Sr6YMn(BO3)6 (#2) (temperature: 300, mass of: Sr, mass: 137.3) was studied in Boltzmann equation in r²SCAN+U, with Sr's mass set to 137.3, where its mean phonon Γ/ω at 300 K (r2SCAN+U BTE, atomic mass of one species altered) equals 2.80 %, its κ_C/(κ_P + κ_C) at T = 300 K (phonon BTE, r2SCAN+U, mass substitution on one element) equals 18.17 %, its relative contribution of four-phonon processes to the scattering of heat-carrying modes at 300 K, from the r²SCAN+U Boltzmann transport equation with the atomic mass of one element modified equals 8.3 % and its mean free path above which phonons carry half of the heat at 300 K (Boltzmann transport equation, r²SCAN+U, altered mass for one element) equals 29.2 nm.
MgSb4O9 (P2/c) was studied in HSE, where its lattice contribution to the thermal conductivity at 300 K, maximum over all directions (Boltzmann transport, HSE06) equals 6.75 W/mK.
Ba7W4O19 (#12) was studied in a calculation of effective masses (r²SCAN on HSE06's structure, without spin-orbit coupling), where its energy separation between the CBM and the opposite-spin conduction band edge equals 0.00 eV, its vertical energy gap from the conduction band edge to the next band up equals 0.12 eV, its smallest energy separation to the next band among states near the valence band maximum equals 0.00 eV, its effective hole mass m_h* along the direction of smallest mass equals 6.35 m₀, its hole effective mass in the heaviest direction equals 27.99 m₀ and its depth of the highest opposite-spin valence state below the valence band maximum equals 0.00 eV.
Within GGA-PBEsol, BaSr8Ca4 (#87) (wavelength: 633, thickness: 10) is found to have a b* color value (+ yellow, − blue) of 8, a C*_ab of 8, a solar absorptance α_s (flat surface) of 32 %, a visible light transmission (VLT) at 10 nm film thickness of 57 %, a width of the hyperbolic energy window of 0.00 eV and a reflectivity difference ΔR between polarisations at λ = 633 nm of 2 points.
The (112) surface plane of SrZn2Ge2 (#139) was studied in r²SCAN, where its work function φ equals 3.89 eV.
The (001) surface of Zn2InSe4 (I-4) was studied in r²SCAN+rVV10, where its γ_surf equals 0.24 J/m².
AgAl2AsSe2 (#119) was studied in r²SCAN+rVV10, where its net magnetization equals 0.00 μB per atom.
Within r²SCAN+U, LiGdUF8 (#82) is found to have a theoretical smallest direct gap of 1.87 eV.